Relaxed structures from a DFT study of Zn on Si's site near the interface of amorphous SiO2 on amorphous InGaZnO4

They can include metastable forms and reference structures, such as a clean host or a free molecule. Learned potentials proposed many of the starting structures, and made any amorphous part.

A periodic cell (Ga20In20O150Si34Zn21, charge -1, net moment 1 μB), relaxed in r2SCAN:
245
Lattice="11 0 0 0 11 0 0 0 26.3236" pbc="T T T"
O 6.907 4.538 0.012
Si 9.328 10.056 0.105
O 4.767 10.29 0.051
O 7.634 9.943 0.172
O 9.772 0.533 0.421
O 6.755 1.879 0.432
O 1.539 7.481 0.506
Zn 8.874 2.146 0.586
O 4.675 3.728 0.585
Zn 0.434 5.79 0.584
Ga 6.303 0.139 0.726
O 2.187 2.515 0.735
O 2.122 10.439 0.809
In 5.395 5.786 0.897
O 9.52 6.044 0.953
O 6.602 7.481 1.147
O 9.995 9.039 1.213
In 8.593 7.572 1.875
Ga 0.92 8.705 1.9
Zn 3.01 3.877 1.979
In 1.916 1.002 2.193
O 9.061 3.216 2.182
O 1.06 4.732 2.195
O 6.071 10.765 2.491
O 4.313 5.396 2.672
Zn 4.636 9.357 2.692
O 2.733 8.445 2.824
Ga 10.7 3.602 2.866
O 10.988 7.458 3.09
O 0.751 10.234 3.135
O 6.012 2.828 3.173
O 0.461 2.003 3.323
O 3.528 10.917 3.328
O 3.15 2.53 3.446
Zn 7.87 2.467 3.46
Zn 3.676 6.98 3.744
O 8.161 8.524 3.674
Ga 5.561 4.499 3.782
O 7.023 5.614 3.919
Zn 0.817 5.891 3.909
Zn 7.418 10.271 3.866
In 5.049 1.189 4.012
Ga 2.263 9.825 4.144
O 8.566 0.814 4.231
O 5.147 8.207 4.266
O 10.371 4.512 4.508
In 10.653 0.594 4.653
In 9.968 8.157 4.776
O 2.435 6.123 4.938
Zn 6.839 7.387 4.883
Ga 2.568 2.198 5.175
O 6.179 10.871 5.283
O 1.759 0.546 5.392
In 8.408 4.919 5.381
O 4.776 4.567 5.451
O 7.296 3.134 5.583
O 2.654 8.994 5.703
O 10.562 9.825 5.759
O 4.269 1.873 5.917
O 8.605 6.94 5.853
Zn 5.043 9.299 5.975
O 0.202 6.986 6.098
O 10.12 1.843 6.309
O 1.875 3.549 6.271
Zn 10.878 3.639 6.338
Ga 3.169 4.967 6.291
In 7.934 1.221 6.358
Ga 1.903 7.511 6.515
Ga 5.646 3.492 6.737
O 6.222 7.92 6.949
O 9.456 4.755 7.29
In 2.004 10.472 7.25
O 3.025 6.375 7.45
Ga 10.006 6.609 7.497
O 8.171 10.49 7.483
O 6.144 1.808 7.612
Zn 10.043 9.808 7.639
O 4.251 10.128 7.572
Ga 4.511 0.95 7.671
O 6.601 4.897 7.659
O 4.011 3.887 7.904
Ga 7.519 8.815 7.896
O 2.745 1.253 8.19
O 1.574 8.604 8.171
Zn 10.367 1.643 8.347
O 9.219 8.104 8.282
O 8.499 2.207 8.449
Zn 5.667 6.593 8.38
Ga 2.4 3.021 8.455
O 0.324 10.978 8.458
Ga 7.965 4.011 8.606
O 0.56 3.239 8.743
O 0.364 6.141 8.77
Ga 6.833 1.441 9.403
In 2.28 6.952 9.405
O 4.346 7.618 9.496
O 6.839 9.06 9.605
O 5.031 0.698 9.683
Ga 10.774 4.664 9.658
In 4.76 9.596 9.755
O 6.627 3.274 9.919
Zn 4.844 4.086 9.852
O 8.939 4.901 9.925
Zn 0.926 9.641 9.988
O 3.127 3.022 10.25
O 6.259 6.074 10.422
O 3.47 5.544 10.578
O 2.841 10.11 10.746
O 7.666 0.662 10.846
O 10.305 10.32 10.841
In 8.363 9.586 10.916
In 3.144 1.117 10.996
O 1.374 7.992 11.087
Ga 7.911 5.833 11.219
O 0.529 4.961 11.322
Ga 4.762 6.712 11.329
O 9.744 2.503 11.4
Zn 2.358 4.258 11.537
O 8.931 7.307 11.648
Ga 10.56 0.886 11.821
In 7.708 2.626 11.819
O 1.258 1.593 11.961
O 4.755 8.481 12.048
O 5.673 2.491 12.33
In 0.13 6.898 12.357
Zn 10.53 3.831 12.594
O 7.571 4.622 12.568
In 2.691 8.924 12.742
O 7.561 9.447 12.834
O 3.58 1.109 13.075
O 4.553 5.714 13.081
O 9.914 0.036 13.394
O 2.171 6.858 13.39
Si 5.094 1.53 13.536
O 2.438 4.167 13.462
Ga 5.745 9.182 13.544
O 5.913 0.123 13.639
O 10.121 5.503 13.578
Zn 8.497 7.865 13.574
Zn 7.896 0.163 13.724
O 10.387 8.379 13.695
O 1.352 10.146 13.753
In 5.952 4.226 13.92
Si 3.101 5.619 13.913
In 1.871 2.045 13.996
O 8.188 2.049 13.974
O 10.816 2.682 14.123
Si 10.818 9.877 14.149
O 6.647 7.762 14.443
O 4.067 9.235 14.504
O 5.107 2.531 14.779
Si 9.419 2.522 14.951
Si 9.709 5.402 15.15
O 8.961 3.999 15.445
O 8.65 6.627 15.449
O 3.417 5.648 15.492
O 6.336 5.311 15.554
Si 6.992 6.735 15.676
O 10.351 10.033 15.705
O 2.128 2.07 15.961
O 0.063 5.436 15.992
Si 4.047 9.723 16.077
O 9.697 1.545 16.2
O 5.395 10.596 16.275
O 2.745 10.574 16.476
O 7.902 10.754 16.52
Si 9.51 0.009 16.685
Si 3.549 5.138 17.042
Si 2.477 1.053 17.138
O 4.396 3.779 17.089
O 6.619 7.407 17.091
O 4.197 8.474 17.065
Si 6.508 0.202 17.263
O 6.32 1.807 17.36
O 2.048 4.949 17.612
Si 0.506 5.484 17.559
Si 4.983 2.556 17.939
Si 5.209 7.54 17.906
O 3.808 1.441 17.997
O 4.399 6.153 17.987
O 0.29 6.994 17.997
O 1.264 1.009 18.196
O 9.972 10.78 18.202
O 10.529 4.497 18.42
O 6.433 10.594 18.761
Si 10.95 0.749 19.08
O 10.047 2.076 19.31
O 5.674 8.16 19.339
O 5.427 3.097 19.409
Zn 1.152 7.495 19.528
O 2.685 8.532 19.535
Si 10.324 3.602 19.741
Si 5.877 9.663 19.959
O 0.375 0.148 20.504
O 3.123 3.676 20.468
O 1.784 5.998 20.46
O 0.032 8.533 20.592
O 4.435 10.101 20.553
O 0.627 3.584 20.662
Si 4.701 3.801 20.66
O 9.094 4.135 20.699
O 5.089 5.375 20.816
Si 3.326 8.967 20.935
Si 1.864 4.544 21.017
O 6.842 9.776 21.255
Si 0.615 9.799 21.374
O 4.046 7.739 21.762
O 2.173 9.653 21.843
O 5.083 3.05 22.038
Si 4.952 6.437 22.028
Si 8.86 3.966 22.285
O 6.478 6.9 22.334
O 7.632 2.975 22.595
O 1.961 4.635 22.657
O 10.795 9.94 22.763
Si 6.753 10.345 22.79
O 6.079 0.815 22.881
O 8.883 8.041 22.865
Si 6.174 2.411 23.013
O 10.209 3.451 23.008
O 8.538 5.399 23.061
Si 7.819 6.88 23.191
O 8.299 10.59 23.234
O 4.372 5.606 23.332
Si 9.439 9.471 23.439
O 6.029 9.327 23.8
Si 2.919 5.063 23.855
O 5.819 2.86 24.539
Si 10.604 3.445 24.577
O 2.333 6.348 24.691
O 0.768 2.358 24.84
O 2.996 3.726 24.81
O 7.506 6.911 24.803
O 9.724 9.349 25.028
O 3.021 0.935 25.137
O 2.835 9.086 25.077
O 10.919 4.936 25.181
O 9.166 3.166 25.326
Si 2.282 2.389 25.433
In 8.703 5.272 25.569
In 6.149 8.444 25.61
Si 2.733 7.564 25.68
Si 3.165 10.476 25.888
Si 5.983 3.195 26.106
O 4.283 7.26 26.175

A periodic cell (Ga20In20O150Si34Zn21), relaxed in HSE06:
245
Lattice="11 0 0 0 11 0 0 0 26.3236" pbc="T T T"
O 6.874 4.577 0.03
Si 9.277 10.148 0.131
O 4.693 10.369 0.105
O 7.589 10.017 0.222
O 6.662 1.94 0.401
O 9.704 0.603 0.53
O 4.605 3.84 0.516
O 1.561 7.507 0.543
Zn 8.789 2.209 0.613
Zn 0.471 5.804 0.561
Ga 6.228 0.205 0.734
O 2.165 2.522 0.686
O 2.054 10.465 0.805
In 5.421 5.836 0.968
O 9.579 6.041 1.012
O 6.729 7.446 1.145
O 9.998 9.068 1.133
In 8.7 7.6 1.92
Ga 0.92 8.771 1.903
Zn 2.992 3.899 1.962
In 1.876 1.042 2.185
O 9.024 3.277 2.199
O 1.054 4.752 2.188
O 6.036 10.823 2.498
O 4.317 5.429 2.694
Zn 4.585 9.424 2.709
O 2.689 8.498 2.848
Ga 10.674 3.646 2.864
O 10.934 7.524 3.088
O 0.72 10.286 3.131
O 5.98 2.864 3.191
O 0.42 2.038 3.303
O 3.483 10.969 3.329
O 3.11 2.555 3.419
Zn 7.846 2.526 3.495
O 8.172 8.578 3.67
Ga 5.544 4.528 3.818
Zn 3.647 7.026 3.752
O 7.008 5.633 3.941
Zn 0.794 5.942 3.887
Zn 7.4 10.322 3.857
In 5.025 1.217 4.004
O 8.543 0.863 4.249
O 5.129 8.244 4.24
Ga 2.218 9.889 4.164
O 10.351 4.565 4.497
In 10.627 0.645 4.647
Zn 6.831 7.423 4.847
In 9.952 8.204 4.806
O 2.404 6.167 4.939
Ga 2.551 2.225 5.155
O 6.147 10.905 5.268
O 1.733 0.581 5.384
In 8.407 4.975 5.392
O 4.753 4.602 5.475
O 7.296 3.193 5.59
O 2.612 9.036 5.711
O 10.564 9.875 5.744
O 8.591 6.987 5.847
O 4.249 1.902 5.886
Zn 5.043 9.328 5.957
O 0.185 7.048 6.123
O 1.86 3.583 6.227
O 10.11 1.889 6.301
Zn 10.874 3.682 6.322
Ga 3.132 4.994 6.285
In 7.931 1.278 6.358
Ga 1.891 7.549 6.532
Ga 5.636 3.539 6.751
O 6.216 7.948 6.932
In 1.975 10.504 7.247
O 9.453 4.808 7.293
O 8.164 10.523 7.431
O 2.978 6.384 7.455
Ga 10.013 6.65 7.523
O 4.242 10.156 7.549
Ga 4.5 0.976 7.618
O 6.123 1.847 7.594
Zn 10.031 9.859 7.619
O 6.593 4.915 7.689
Ga 7.518 8.854 7.844
O 3.987 3.894 7.908
O 2.743 1.268 8.143
O 1.607 8.64 8.207
Zn 10.37 1.68 8.337
O 9.209 8.151 8.272
O 8.484 2.227 8.43
Zn 5.72 6.634 8.404
O 0.312 0.003 8.463
Ga 2.405 3.014 8.48
Ga 7.968 4.025 8.603
O 0.575 3.273 8.727
O 0.358 6.19 8.805
Ga 6.803 1.464 9.388
In 2.305 6.964 9.415
O 4.364 7.627 9.508
O 6.83 9.103 9.549
O 5.027 0.706 9.659
Ga 10.799 4.688 9.656
In 4.741 9.615 9.675
Zn 4.835 4.067 9.827
O 6.627 3.286 9.919
O 8.965 4.853 9.939
Zn 0.956 9.627 10.002
O 3.131 2.985 10.264
O 6.327 6.139 10.436
O 3.519 5.537 10.563
O 7.683 0.678 10.798
In 8.367 9.625 10.817
O 2.884 10.103 10.761
O 10.322 10.289 10.861
In 3.204 1.097 11.041
O 1.42 7.971 11.125
Ga 7.962 5.818 11.224
O 0.568 4.936 11.316
Ga 4.803 6.704 11.325
O 9.798 2.432 11.429
Zn 2.401 4.265 11.53
O 9.027 7.252 11.645
In 7.761 2.624 11.778
Ga 10.614 0.825 11.871
O 1.313 1.515 12.013
O 4.753 8.426 12.108
O 5.746 2.433 12.332
In 0.163 6.866 12.368
O 7.601 4.591 12.549
Zn 10.602 3.769 12.589
O 7.57 9.414 12.717
In 2.725 8.868 12.777
O 3.651 1.104 13.105
O 4.594 5.659 13.073
O 2.215 6.807 13.404
O 9.979 10.962 13.446
Si 5.178 1.492 13.549
O 2.485 4.127 13.458
Zn 8.562 7.893 13.497
Ga 5.794 9.135 13.543
Zn 7.943 0.126 13.579
O 10.175 5.437 13.564
O 5.963 0.067 13.654
O 10.434 8.324 13.767
O 1.408 10.053 13.846
O 8.248 1.986 13.917
In 6.012 4.197 13.902
Si 3.152 5.573 13.905
In 1.932 2.03 14.004
O 10.868 2.615 14.143
Si 10.868 9.814 14.232
O 6.813 7.78 14.458
O 4.157 9.149 14.572
O 5.238 2.497 14.785
Si 9.447 2.455 14.92
Si 9.775 5.306 15.127
O 8.979 3.928 15.405
O 6.391 5.326 15.502
O 3.469 5.593 15.485
O 8.771 6.54 15.504
Si 7.13 6.701 15.654
O 10.374 10.003 15.79
O 2.267 1.985 15.948
O 0.153 5.229 15.94
Si 4.162 9.659 16.123
O 9.662 1.505 16.201
O 5.481 10.582 16.285
O 2.857 10.49 16.558
Si 9.547 0 16.766
O 7.963 10.655 16.805
Si 3.643 5.088 17.018
Si 2.615 0.999 17.136
O 4.456 3.712 17.071
O 6.771 7.356 17.084
O 4.343 8.447 17.166
Si 6.519 0.144 17.372
O 6.412 1.759 17.477
Si 0.632 5.529 17.45
O 2.145 4.964 17.64
O 0.508 7.103 17.608
O 4.553 6.061 17.944
Si 5.372 7.436 17.892
O 3.915 1.403 18.031
Si 5.062 2.535 17.963
O 1.422 1.001 18.207
O 10.102 10.891 18.277
O 10.601 4.749 18.473
O 6.202 10.521 18.835
Si 0.131 0.839 19.112
Zn 0.052 7.895 19.091
O 10.395 2.25 19.376
O 5.437 3.144 19.43
O 5.823 7.971 19.363
Si 10.424 3.804 19.763
O 2.604 7.33 19.814
Si 5.637 9.487 19.928
O 4.022 9.547 20.185
O 3.208 4.161 20.332
O 1.624 6.454 20.395
O 0.557 0.175 20.514
O 10.534 8.754 20.526
Si 4.764 3.888 20.671
O 0.663 4.098 20.747
O 9.101 4.145 20.661
Si 1.981 4.929 21.003
O 5.37 5.353 21.01
Si 3.151 8.434 20.96
Si 0.448 9.778 21.326
O 6.349 9.781 21.332
O 1.926 9.17 21.66
O 4.909 2.995 22.01
O 4.033 7.537 21.976
Si 8.807 3.982 22.244
Si 5.123 6.371 22.237
O 7.495 3.077 22.488
O 6.55 7.046 22.491
O 2.183 5.065 22.586
O 10.788 10.056 22.767
Si 6.619 10.374 22.817
O 6.02 0.87 22.948
O 8.997 8.066 22.904
Si 6.078 2.467 22.995
O 10.12 3.398 22.986
O 8.569 5.43 22.984
O 8.223 10.572 22.967
Si 7.948 6.91 23.248
Si 9.404 9.571 23.393
O 4.577 5.532 23.541
Si 3.045 5.098 23.936
O 6.03 9.418 23.953
O 5.775 2.962 24.507
Si 10.529 3.445 24.559
O 2.915 3.66 24.675
O 0.685 2.352 24.822
O 2.467 6.314 24.843
O 7.661 6.934 24.853
O 9.609 9.582 24.983
O 2.932 0.914 25.089
O 10.881 4.933 25.145
O 2.833 9.089 25.102
O 9.101 3.196 25.323
Si 2.206 2.364 25.392
In 8.707 5.276 25.685
In 6.255 8.449 25.685
Si 2.792 7.6 25.774
Si 3.119 10.497 25.903
Si 5.92 3.269 26.082
O 4.341 7.361 26.291

A periodic cell (Ga20In20O150Si34Zn21), relaxed in HSE06:
245
Lattice="11 0 0 0 11 0 0 0 26.3236" pbc="T T T"
O 6.918 4.568 0.088
Si 9.263 10.113 0.094
O 4.712 10.375 0.076
O 7.577 10.007 0.224
O 9.72 0.582 0.391
O 6.687 1.932 0.419
O 4.627 3.84 0.504
Zn 0.475 5.803 0.543
O 1.555 7.52 0.549
Zn 8.825 2.194 0.558
Ga 6.23 0.202 0.738
O 2.188 2.538 0.679
O 2.082 10.485 0.802
In 5.432 5.83 0.975
O 9.584 6.051 0.97
O 6.748 7.433 1.132
O 9.994 9.081 1.139
In 8.713 7.59 1.917
Ga 0.91 8.768 1.911
Zn 2.994 3.908 1.963
In 1.893 1.049 2.18
O 9.045 3.246 2.159
O 1.052 4.755 2.181
O 6.026 10.815 2.5
O 4.314 5.424 2.693
Zn 4.577 9.421 2.723
Ga 10.678 3.639 2.85
O 2.681 8.497 2.855
O 10.916 7.518 3.084
O 0.718 10.286 3.124
O 5.979 2.859 3.188
O 0.425 2.033 3.293
O 3.482 10.969 3.342
Zn 7.846 2.513 3.444
O 3.111 2.558 3.419
O 8.164 8.572 3.663
Ga 5.54 4.521 3.82
Zn 3.64 7.021 3.753
O 7.002 5.628 3.933
Zn 0.783 5.937 3.885
Zn 7.398 10.317 3.853
In 5.026 1.215 4.013
O 8.539 0.866 4.232
O 5.122 8.239 4.25
Ga 2.209 9.892 4.168
O 10.34 4.553 4.484
In 10.621 0.647 4.641
Zn 6.826 7.419 4.844
In 9.939 8.201 4.806
O 2.394 6.164 4.935
Ga 2.546 2.223 5.155
O 6.152 10.904 5.271
O 1.722 0.582 5.386
In 8.399 4.964 5.385
O 4.744 4.6 5.474
O 7.278 3.192 5.593
O 2.603 9.037 5.714
O 10.552 9.876 5.734
O 8.58 6.976 5.84
O 4.241 1.897 5.889
Zn 5.041 9.329 5.966
O 0.175 7.046 6.116
O 1.85 3.581 6.224
In 7.918 1.28 6.35
O 10.097 1.887 6.298
Zn 10.863 3.678 6.32
Ga 3.122 4.994 6.283
Ga 1.879 7.55 6.53
Ga 5.629 3.541 6.752
O 6.215 7.957 6.94
O 9.444 4.807 7.287
In 1.97 10.505 7.251
O 8.162 10.531 7.432
O 2.966 6.386 7.452
Ga 10.001 6.648 7.517
Ga 4.489 0.979 7.628
O 6.112 1.848 7.599
Zn 10.025 9.859 7.61
O 4.234 10.159 7.556
O 6.581 4.921 7.691
O 3.974 3.895 7.904
Ga 7.511 8.867 7.856
O 2.73 1.271 8.146
O 1.59 8.642 8.203
Zn 10.354 1.68 8.338
O 9.201 8.153 8.263
O 8.473 2.236 8.433
Zn 5.715 6.642 8.404
O 0.3 0.003 8.466
Ga 2.389 3.018 8.476
Ga 7.958 4.034 8.604
O 0.56 3.276 8.726
O 0.348 6.193 8.797
Ga 6.792 1.475 9.391
In 2.292 6.972 9.413
O 4.35 7.638 9.501
O 6.827 9.123 9.561
O 5.013 0.715 9.668
Ga 10.789 4.695 9.655
In 4.734 9.623 9.694
Zn 4.82 4.073 9.821
O 6.614 3.298 9.92
O 8.955 4.87 9.937
Zn 0.938 9.642 10.006
O 3.115 2.994 10.262
O 6.325 6.164 10.429
O 3.512 5.545 10.556
O 7.671 0.698 10.805
In 8.359 9.647 10.835
O 2.865 10.117 10.767
O 10.315 10.306 10.886
In 3.181 1.109 11.046
O 1.407 7.984 11.124
Ga 7.957 5.843 11.223
O 0.56 4.953 11.314
Ga 4.795 6.72 11.314
O 9.79 2.443 11.441
Zn 2.389 4.277 11.525
O 9.016 7.282 11.651
In 7.754 2.645 11.778
Ga 10.606 0.84 11.898
O 1.302 1.535 12.031
O 4.75 8.453 12.082
O 5.735 2.457 12.336
In 0.15 6.894 12.373
O 7.587 4.612 12.541
Zn 10.603 3.785 12.59
O 7.575 9.446 12.741
In 2.715 8.887 12.776
O 3.637 1.115 13.108
O 4.582 5.677 13.058
O 2.206 6.823 13.402
Si 5.162 1.51 13.547
O 2.475 4.137 13.454
O 10.156 5.459 13.548
Zn 8.555 7.915 13.515
Ga 5.791 9.155 13.525
O 9.969 10.988 13.483
O 5.957 0.091 13.648
Zn 7.937 0.164 13.612
O 10.427 8.351 13.799
O 8.239 2.035 13.932
In 5.99 4.207 13.883
Si 3.142 5.586 13.894
O 1.4 10.074 13.853
In 1.927 2.041 14.026
O 10.866 2.644 14.152
Si 10.866 9.841 14.268
O 6.776 7.78 14.436
O 4.156 9.149 14.547
O 5.204 2.514 14.783
Si 9.446 2.496 14.933
Si 9.774 5.362 15.118
O 9.018 3.975 15.439
O 6.395 5.317 15.488
O 3.475 5.587 15.47
O 8.747 6.583 15.473
Si 7.103 6.707 15.633
O 10.404 10.05 15.838
O 0.162 5.399 15.911
O 2.179 1.966 15.989
Si 4.17 9.649 16.101
O 9.636 1.539 16.209
O 5.503 10.554 16.261
O 2.867 10.485 16.516
Si 9.55 0.045 16.803
O 7.978 10.646 16.83
Si 3.631 5.064 16.999
Si 2.605 0.967 17.143
O 4.472 3.704 17.069
O 6.746 7.347 17.069
O 4.329 8.441 17.15
Si 6.518 0.122 17.369
Si 0.666 5.598 17.429
O 6.418 1.739 17.466
O 2.123 4.881 17.579
O 0.729 7.161 17.679
O 4.51 6.06 17.927
Si 5.349 7.422 17.878
O 3.923 1.384 17.998
Si 5.067 2.515 17.952
O 10.07 0.02 18.331
O 1.475 0.865 18.278
O 10.539 4.885 18.401
O 6.158 10.496 18.82
Zn 0.266 8.007 19.14
Si 0.151 0.927 19.15
O 10.57 2.418 19.306
O 5.431 3.099 19.43
O 5.803 7.948 19.352
Si 10.433 3.957 19.712
Si 5.575 9.462 19.905
O 2.638 6.17 20.1
O 3.952 9.487 20.117
O 2.03 7.415 20.409
O 3.118 3.733 20.49
O 10.654 8.901 20.526
O 0.464 0.373 20.631
O 9.095 4.137 20.634
Si 4.725 3.746 20.707
O 0.607 4.468 20.686
Si 2.099 4.866 20.991
O 5.166 5.285 20.987
Si 3.09 8.534 21.094
O 6.244 9.801 21.321
Si 0.47 9.946 21.399
O 2.003 9.492 21.767
O 5.019 2.91 22.044
O 4.069 7.61 21.981
Si 8.853 3.937 22.224
Si 5.08 6.357 22.191
O 6.565 6.941 22.356
O 7.595 2.964 22.492
O 2.189 5.137 22.57
O 9.001 7.987 22.844
O 10.763 10.064 22.839
Si 6.591 10.314 22.818
O 10.199 3.4 22.944
O 8.199 10.474 22.919
Si 6.172 2.411 23.044
O 8.564 5.364 22.987
O 6.056 0.816 23.082
Si 7.924 6.849 23.19
Si 9.377 9.487 23.376
O 4.574 5.566 23.541
Si 3.045 5.126 23.932
O 6.014 9.304 23.91
O 5.867 2.994 24.521
Si 10.56 3.453 24.532
O 2.924 3.675 24.65
O 0.706 2.357 24.82
O 7.606 6.889 24.79
O 2.465 6.327 24.856
O 9.522 9.439 24.975
O 2.954 0.929 25.079
O 10.903 4.939 25.125
O 2.838 9.096 25.106
O 9.119 3.203 25.273
Si 2.228 2.377 25.384
In 8.711 5.279 25.644
In 6.259 8.43 25.683
Si 2.795 7.612 25.79
Si 3.135 10.51 25.893
Si 5.962 3.272 26.105
O 4.336 7.365 26.319

A periodic cell (Ga20In20O150Si34Zn21, charge -2), relaxed in HSE06:
245
Lattice="11 0 0 0 11 0 0 0 26.3236" pbc="T T T"
O 6.904 4.565 0.001
O 4.764 10.326 0.032
Si 9.33 10.083 0.096
O 7.637 9.956 0.193
O 9.759 0.554 0.438
O 6.742 1.9 0.426
O 1.554 7.506 0.51
Zn 8.868 2.173 0.558
O 4.686 3.755 0.579
Zn 0.418 5.828 0.574
Ga 6.296 0.155 0.709
O 2.197 2.516 0.731
O 2.142 10.46 0.812
In 5.385 5.805 0.874
O 9.498 6.085 0.94
O 6.589 7.496 1.116
O 10.002 9.063 1.2
In 8.568 7.63 1.808
Ga 0.938 8.727 1.895
Zn 3.016 3.877 1.968
In 1.923 1.014 2.189
O 9.069 3.221 2.177
O 1.048 4.739 2.184
O 6.062 10.783 2.479
O 4.33 5.411 2.667
Zn 4.633 9.38 2.706
O 2.756 8.467 2.831
Ga 10.703 3.605 2.86
O 0.03 7.485 3.092
O 0.768 10.251 3.121
O 6.002 2.826 3.205
O 0.455 2.001 3.309
O 3.135 2.536 3.445
Zn 7.867 2.481 3.441
O 3.525 10.937 3.352
O 8.17 8.54 3.628
Ga 5.548 4.501 3.79
Zn 3.681 6.992 3.752
Zn 7.429 10.295 3.842
O 7.013 5.596 3.932
Zn 0.83 5.895 3.89
In 5.049 1.188 4.024
Ga 2.259 9.838 4.148
O 8.565 0.84 4.233
O 5.155 8.219 4.283
O 10.37 4.516 4.499
In 10.649 0.611 4.643
In 9.964 8.151 4.742
Zn 6.856 7.391 4.839
O 2.437 6.132 4.944
Ga 2.564 2.191 5.174
O 6.194 10.882 5.271
O 1.738 0.55 5.398
In 8.42 4.931 5.37
O 4.764 4.559 5.461
O 7.305 3.16 5.604
O 2.616 9.005 5.709
O 10.505 9.835 5.704
O 8.6 6.948 5.803
O 4.257 1.858 5.905
Zn 5.089 9.312 5.993
O 0.193 7.016 6.099
O 1.871 3.554 6.247
O 10.117 1.851 6.303
Zn 10.876 3.647 6.332
Ga 3.156 4.965 6.297
In 7.938 1.246 6.353
Ga 1.895 7.517 6.525
Ga 5.657 3.518 6.75
O 6.246 7.949 6.991
O 9.456 4.786 7.278
In 2.006 10.476 7.256
O 2.991 6.366 7.459
Ga 10.016 6.622 7.497
O 8.17 10.523 7.482
O 6.132 1.827 7.601
Zn 10.039 9.822 7.591
O 4.249 10.142 7.564
Ga 4.503 0.964 7.663
O 6.591 4.907 7.687
O 3.993 3.877 7.907
Ga 7.532 8.857 7.927
O 2.736 1.258 8.162
O 9.223 8.119 8.248
O 1.59 8.615 8.184
Zn 10.363 1.648 8.345
O 8.492 2.229 8.437
Zn 5.709 6.629 8.422
O 0.316 10.972 8.444
Ga 2.396 3.011 8.476
Ga 7.959 4.022 8.618
O 0.56 3.256 8.738
O 0.367 6.159 8.775
Ga 6.815 1.466 9.392
In 2.289 6.969 9.415
O 4.345 7.64 9.514
O 6.851 9.102 9.632
O 5.021 0.706 9.664
Ga 10.782 4.684 9.659
In 4.755 9.615 9.747
O 6.623 3.285 9.919
Zn 4.83 4.066 9.852
O 8.948 4.907 9.921
Zn 0.916 9.646 10.014
O 3.111 3.003 10.265
O 6.285 6.12 10.436
O 3.491 5.546 10.568
O 7.656 0.684 10.813
O 2.859 10.123 10.766
O 10.295 10.347 10.856
In 8.345 9.652 10.967
In 3.149 1.119 11.055
O 1.379 7.988 11.102
Ga 7.928 5.829 11.232
O 0.533 4.964 11.322
Ga 4.774 6.715 11.342
O 9.743 2.485 11.426
Zn 2.367 4.28 11.543
O 8.943 7.291 11.678
In 7.71 2.588 11.841
Ga 10.57 0.885 11.882
O 1.27 1.58 12.008
O 4.756 8.466 12.081
O 5.678 2.458 12.304
In 0.136 6.901 12.382
O 7.566 4.593 12.547
Zn 10.519 3.838 12.598
In 2.706 8.906 12.78
O 7.573 9.454 12.872
O 3.591 1.141 13.111
O 4.569 5.698 13.075
O 9.922 0.009 13.427
O 2.197 6.845 13.386
Si 5.121 1.534 13.537
O 2.459 4.169 13.466
O 5.92 0.12 13.65
O 10.128 5.502 13.584
Zn 8.511 7.854 13.601
Ga 5.753 9.174 13.574
O 10.399 8.368 13.721
O 1.357 10.11 13.769
Zn 7.898 0.124 13.895
In 5.987 4.245 13.934
Si 3.127 5.614 13.927
O 8.209 2.022 13.967
In 1.883 2.083 14.031
O 10.821 2.679 14.117
Si 10.83 9.858 14.186
O 6.678 7.785 14.495
O 4.076 9.252 14.512
O 5.176 2.549 14.761
Si 9.428 2.52 14.946
Si 9.732 5.381 15.165
O 8.939 3.991 15.408
O 6.363 5.328 15.549
O 3.457 5.643 15.492
O 8.68 6.614 15.457
Si 7.029 6.739 15.717
O 10.344 10.03 15.731
O 2.129 2.006 15.977
O 0.084 5.325 15.983
Si 4.069 9.711 16.098
O 9.712 1.546 16.187
O 5.393 10.622 16.281
O 2.764 10.533 16.522
O 7.894 10.797 16.478
Si 9.509 0.023 16.701
O 4.295 8.434 17.013
O 4.4 3.765 17.078
Si 3.572 5.141 17.055
O 6.673 7.373 17.142
Si 2.469 1.01 17.174
Si 6.505 0.214 17.277
O 6.304 1.812 17.397
Si 0.555 5.559 17.545
O 2.079 4.948 17.601
O 0.4 7.084 17.799
Si 5.244 7.525 17.941
O 3.791 1.44 18.02
Si 4.959 2.558 17.963
O 4.459 6.127 17.986
O 1.247 0.954 18.209
O 9.923 10.82 18.223
O 10.584 4.593 18.455
O 6.46 10.582 18.755
Si 10.92 0.779 19.105
O 10.052 2.143 19.233
O 5.381 3.115 19.427
O 5.745 8.156 19.35
O 2.823 8.372 19.414
Zn 1.051 7.589 19.489
Si 10.364 3.646 19.728
Si 5.885 9.665 19.965
O 0.3 0.226 20.549
O 3.107 3.82 20.485
O 1.502 6.006 20.502
O 4.445 10.083 20.537
O 10.871 8.63 20.553
O 0.637 3.509 20.684
Si 4.68 3.849 20.675
O 9.119 4.168 20.684
O 5.161 5.391 20.843
Si 3.305 8.915 20.795
Si 1.783 4.594 21.039
Si 0.553 9.799 21.326
O 6.859 9.813 21.252
O 2.142 9.628 21.679
O 4.04 7.747 21.751
O 5.048 3.057 22.039
Si 4.952 6.471 22.028
Si 8.863 4.014 22.259
O 6.468 6.945 22.38
O 7.61 3.054 22.569
O 1.932 4.631 22.687
O 10.867 9.972 22.809
Si 6.795 10.388 22.774
O 6.123 0.858 22.875
O 8.893 8.084 22.878
Si 6.172 2.451 22.991
O 10.19 3.48 23.007
O 8.551 5.444 23.047
Si 7.837 6.921 23.182
O 8.344 10.631 23.201
O 4.354 5.624 23.323
Si 9.484 9.513 23.418
Si 2.909 5.077 23.848
O 6.078 9.399 23.818
O 5.829 2.887 24.528
Si 10.596 3.485 24.563
O 2.335 6.354 24.711
O 2.995 3.746 24.823
O 7.53 6.937 24.801
O 0.754 2.402 24.854
O 9.714 9.389 25.023
O 2.998 0.952 25.125
O 2.833 9.106 25.078
O 10.897 4.972 25.177
O 9.163 3.209 25.321
Si 2.274 2.41 25.424
In 8.699 5.303 25.551
In 6.162 8.458 25.576
Si 2.738 7.584 25.671
Si 3.164 10.499 25.875
Si 5.986 3.221 26.09
O 4.289 7.283 26.162
